Computed values

1. two WSSe layers stacked halfway between AbA BcB and AbA CaC, the top one S-W-Se and the bottom one Se-W-S from below, under a vertical pressure of 4 GPa, sites lettered from the bottom, anions in capitals: LDA (remark: not checked against measurements) energy (enthalpy) difference with respect to the AbA BcB configuration 45.60 meV per unit cell, vertical separation between the closest atomic planes of neighboring layers 2.706 Å